First-principles data

compound; space group; case; functional; remark; transition level above valence band (+3/+2) [eV]; transition level below conduction band (+3/+2) [eV]
Mg₂NbN₃; C2/c; Nb(Mg); r2SCAN with HSE06 band edges; further charges may be stable; 1.65; 0.66